Calculated properties

We ran the bands' velocities (r2SCAN, with PBEsol's spin-orbit correction) on ThRhPd2 (space group P4/mmm) (spin-orbit: if heavy) and found that its plasma energy in r2SCAN is 4.63 eV.